Calculated properties

r²SCAN+rVV10 predicts that BaPdBi [P63/mmc] has a formation enthalpy of -0.8 eV per atom.

DFT (r2SCAN) predicts that AcPt₂Ra [R3̄m] has a formation enthalpy of -1.0 eV per atom.